| Formula | Symmetry | Case | Method | Average electron effective mass [mₑ] |
|---|---|---|---|---|
| monoclinic C₄H₂N₄S₄ | C2/c | - | r²SCAN+D3(BJ)-ATM | 3.10 |
| monoclinic CdGa₄As₄Se | Cm | in the CdGa₄P₄Se lattice | HSE06 hybrid DFT | 0.09 |